Computed values

Crystal	Space group	System	Theory	Remark	Result
bare alpha-Al2O3(0001)	-	reaction Al* + Ga(CH3)3(g) → [1 Ga in Al's place]* + Al(CH3)3(g) at a top Al atom (originally bonded to 3 O), surface unit cell of 1.37 nm²	ωB97M-V//r2SCAN+rVV10	not checked against measurements	calculated reaction energy of the conversion reaction 2.31 eV
bare Cu(111)	-	(dimethylamino)trimethylsilane adsorbed, 0.88 nm² cell	optB88-vdW//r2SCAN+rVV10	not checked against measurements	non-dissociative adsorption energy (negative if bound) -0.81 eV
elementary step CCN* → CN* + C* on NiAl(110) with mixed Al/Ni termination	-	-	rev-vdW-DF2	this method missed its lab check	intrinsic activation energy of the surface step, from the adsorbed reactant 1.34 eV
reaction HCOOH* → HCO* + OH* on Ru(10-15) precovered with 0.6 cymene per nm²	-	1.69 nm² cell, cymene: p-cymene	harmonic transition-state theory on r2SCAN+rVV10//rev-vdW-DF2	the same calculation in rev-vdW-DF2 missed its lab check on clean surfaces' barriers; an adsorbed state may be short-lived; the search may have missed a lower arrangement of the layer	lg(k_fwd/s⁻¹) at 200 °C 7.4; lg(k_fwd/s⁻¹) at 300 °C 8.5; lg(k_fwd/s⁻¹) at 400 °C 9.2
otherwise clean silicon(001)-2×1 with one arsenic atom in the nearest like top site not bonded to the site	-	reaction H* + H* → H2(g) (recombinative desorption) at neighbouring atoms of two dimers in one row (Si-H and Si-H), surface cell area 2.36 nm²	transition-state theory on RPBE//r2SCAN+rVV10	r2SCAN+rVV10 missed its lab check on barriers; a bare dimer is flat rather than buckled in some state	log k (base 10, s⁻¹), 400 °C -1.3; log k (base 10, s⁻¹), 600 °C 2.3; log k (base 10, s⁻¹), 800 °C 4.5; log k (base 10, s⁻¹), 1000 °C 6.0
isolated Ir⁰–Tl⁰ atom pair	-	lowest-energy state found, with respect to the isolated atoms	scalar-relativistic ωB97M-V	not checked against measurements	interaction potential at an internuclear distance of 0.45 Å 8147.9 eV; interaction potential at an internuclear distance of 0.5 Å 5648.7 eV; interaction potential at an internuclear distance of 0.6 Å 2934.0 eV; interaction potential at an internuclear distance of 0.7 Å 1642.0 eV; interaction potential at an internuclear distance of 0.8 Å 959.0 eV; interaction potential at an internuclear distance of 0.9 Å 579.4 eV
Si(100)-(2×1), with one H on each dimer atom	-	band of the symmetric C-H stretch of CH3 bonded to Si (3 modes per cell) at the reacting site after the step Si-H* + SiMe3(NMe2) → Si-SiMe3* + HNMe2, 1.2 nm² cell	GGA-PBEsol	not checked against measurements; the product may have lower forms	IR intensity per cell with the field normal to the surface 5.1 km/mol
the gas-phase reaction Ru(iPr-amd)3 + H2O → Ru(OH)(iPr-amd)2 + HiPr-amd	-	iPr-amd: N,N'-diisopropylacetamidinato	r2SCAN-D4//PBE0-D3(BJ)	not checked against measurements	ΔH(298 K) of reaction 82.8 kJ mol⁻¹
SiHMe3 adsorbed on fluorinated monoclinic ZrO2(-111), with 18.0 F per nm²	-	adsorbed without dissociation, 0.75/nm²	RPBE-D3//r2SCAN+rVV10	not checked against measurements; the surface is metastable, as it has a lower form; a bond of the surface opens	E_slab+ads − E_slab − E_ads,free -0.68 eV
InP	F-43m	intrinsic Frank partial, 1/3⟨111⟩ partial dislocation, line along ⟨110⟩, fault in the (111) plane, core configuration of lowest energy found, periodic dipoles with 18 Å between cores	r²SCAN	not checked against measurements	θ_min at the P core 72 degrees; max. bond angle, P dislocation core 144 degrees; minimum relative change in atomic Voronoi volume at the P core, relative to bulk -10.6 %; maximum change in atomic Voronoi volume relative to bulk at the P core 16.6 %
amorphous InGaZnO4 of low density (5.53 g/cm³)	-	Zn atom (bonded to 4 O; 2.54 Å from the defect) at interstitial H (charge +1; as a hydroxyl; nearest metals Zn at 2.5 Å, Ga at 2.5 Å, Zn at 2.5 Å, Ga at 2.7 Å and Zn at 3.0 Å)	LAK on r2SCAN geometries	such values missed their lab check; a learned potential made the glass	⁶⁷Zn NMR quadrupolar coupling parameter C_Q 24.3 MHz
net ALD reaction Ni(CH2CHCH2)2(g) + 6 SiH2I2(g) → NiSi2(s) + 3 H2(g) + 2 CH3CHCH2(g) + 4 SiHI3(g)	-	-	CCSD(T) with measured sublimation enthalpies and rev-vdW-DF2's formation energy of the solid	-	enthalpy of reaction at 298 K -3.02 eV